crystal; case; theory; remark; result
Yb-doped antipolar orthorhombic Pbca ZrO2 with 12.5% Yb on the cation sites and 3.12% charge-compensating O vacancies on the O sites; relaxed lattice parameters and positions (zero stress), one Zr28Yb4O62 SQS, no configurational averaging; r2SCAN+rVV10; -; "mean Bader charge of Yb 2.22 e; mean Bader charge of Zr 2.68 e; mean Bader charge of O -1.35 e"
Yb-doped monoclinic ZrO2 (P21/c) with Yb on 6.25% of cation sites and charge-compensating vacancies on 1.56% of O sites; relaxed lattice parameters and positions (zero stress), one Zr30Yb2O63 SQS, no configurational averaging; r2SCAN+rVV10; -; "mean Bader charge of Yb 2.19 e; mean Bader charge of Zr 2.68 e; mean Bader charge of O -1.35 e"
Pca2₁ HfO2 with 18.8% Yb on cation sites, compensated by vacancies on 4.69% of O sites; relaxed lattice parameters and positions (zero stress), one Hf26Yb6O61 SQS, no configurational averaging; r2SCAN+rVV10; "the polar phase is strongly distorted; a more distorted form of the stress-free polar phase is lower"; "mean Bader charge of Yb 2.22 e; mean Bader charge of Hf 2.72 e; mean Bader charge of O -1.38 e"
tetragonal (P42/nmc) HfO2 with Yb on 6.25% of the cation sites and compensating vacancies on 1.56% of the O sites; stress-free, one quasi-random Hf30Yb2O63 cell; r2SCAN+rVV10; -; "mean Bader charge of Yb 2.24 e; mean Bader charge of Hf 2.74 e; mean Bader charge of O -1.37 e"
tetragonal (P42/nmc) Hf0.5Zr0.5O2 with Yb on 6.25% of the cation sites and compensating vacancies on 1.56% of the O sites; stress-free, one quasi-random Hf15Zr15Yb2O63 cell; r2SCAN+rVV10; -; "mean Bader charge of Yb 2.24 e; mean Bader charge of Hf 2.73 e; mean Bader charge of Zr 2.70 e; mean Bader charge of O -1.36 e"
Yb-doped monoclinic HfO2 (P21/c) with Yb on 12.5% of cation sites and charge-compensating vacancies on 3.12% of O sites; relaxed lattice parameters and positions (zero stress), one Hf28Yb4O62 SQS, no configurational averaging; r2SCAN+rVV10; -; "mean Bader charge of Yb 2.20 e; mean Bader charge of Hf 2.71 e; mean Bader charge of O -1.37 e"